Calculated properties

[HSE12s] monoclinic Ag₃Ga₂Sr(110) surface [C2/m, #12], 12.4 Å film: calculated band gap = 0.0 eV